Calculated properties

Formula	Symmetry	System	Functional	Remark	Result
AuPd2Zr	I4/mmm	-	r²SCAN	-	lattice parameter along the a axis 4.062 Å; cell parameter along the c axis 8.104 Å; ρ 12.44 g/cm³; mean nearest-neighbour distance 2.869 Å; smallest interatomic separation 2.869 Å
Hf2BiNaO6	R3	neutral hydrogen interstitial (H_i), simulation box of 40 atoms	HSE06	-	largest host-atom relaxation distance 0.585 Å
AlIn2As3	P1	germanium incorporated on the indium sublattice (GeIn) (site 1 of 4), on 1 of 12 sublattice sites	r²SCAN	-	theoretical maximum bandgap in the neighbourhood of the Fermi energy 0.551 eV; theoretical E_LUMO − E_HOMO 0.000 eV
Al2Si2S3O3	P1	-	r²SCAN	doubtful	me* 0.55 mₑ
Bi7La3	Cmmm	(100) face, 9.7-Å-thick slab	r²SCAN	-	mean nearest-neighbour distance 3.271 Å; slab thickness between the outermost nuclei 8.293 Å; smallest interatomic separation 3.037 Å
MgKSbBr6	P312	-	OFR2	doubtful	directionally averaged hole effective mass (harmonic mean) 4.629 mₑ
scandium monotelluride	P6_3/mmc	nitrogen incorporated on the tellurium sublattice (NTe) (site 2 of 2), on 1 of 16 sublattice sites	PBEsol	-	mean density of states in a window of roughly ±0.4 eV centred on EF 0.625 states/eV per atom
Ni2TaTiSi2	Amm2	(010) face, 3.9-Å-thick slab	HSE06	-	mean density of states in a window of roughly ±0.2 eV centred on EF 0.701 states/eV per atom